DFT results

bare NiSi(010), in the setting Pnma, whose b is the shortest axis versus amorphous SiO2 with 4.1 OH per nm², initial uptake of tricarbonyl(trimethylenemethane)ruthenium after the inhibitor aniline (100 Pa; a layer with a one-molecule gap in each cell wherever it stays), precursor at 10 Pa | transition-state theory on rev-vdW-DF2//r2SCAN+rVV10 (no better than guessing on published processes) (remark: this method missed its lab check on sticking probabilities; first steps on ideal surfaces, not a film's selectivity; one patch of a glass that a learned potential made; the limits are for a further step that takes 1 s or no time; the reference surface relaxed to a lower form; the slab has a lower form; this approach missed its lab check on selectivity; uptake on NiSi(010) is rough) | lower limit of log10 of the uptake rate on NiSi(010) over that on SiO2 (250 °C): -1.3 | lower limit of log10 of the uptake rate on NiSi(010) over that on SiO2 (350 °C): -3.2 | upper limit of log10 of the uptake rate on NiSi(010) over that on SiO2 (250 °C): 1.1 | upper limit of log10 of the uptake rate on NiSi(010) over that on SiO2 (350 °C): 3.3